SiH₂I₂ on pristine hexagonal wurtzite ZnO(101̄0), adsorbed without dissociation, 0.75/nm²; r2SCAN+rVV10 (remark: at best metastable, as a reacted form is lower in r2SCAN+rVV10); shortest bond from adsorbate I to surface Zn 2.87 Å; largest change in I-Si bond length on adsorption 0.025 Å; largest change in Si-H bond length on adsorption -0.002 Å